Calculated properties

With one-shot HSE06 on r2SCAN+rVV10 orbitals and geometries, we obtain for an isolated slab with 6 metal-atom layers built from bulk P21/c HfO₂ in the (001) orientation (2×1 cell, bare, doped with 2 Y for Hf and 1 O vacancy per 53 Å² cell, dopants in the middle layers) (remark: not checked against measurements; the doped film is only metastable) a solution energy with chemical potentials set by bixbyite-type Y₂O₃ and m-HfO₂ of 0.818 eV per Y.
With one-shot HSE06 on r2SCAN+rVV10 orbitals and geometries, we obtain for a freestanding (101)-oriented tetragonal ZrO₂ (P42/nmc) thin film with a thickness of 6 cation layers (indexed on a 3.6 × 3.6 × 5.2 Å cell, 1×2 cell, bare, doped with 2 Y for Zr and 1 O vacancy per 91 Å² cell, dopants in the second cation layer) (remark: not checked against measurements) a solution energy with chemical potentials set by bixbyite-type Y₂O₃ and m-ZrO₂ of -0.591 eV per Y.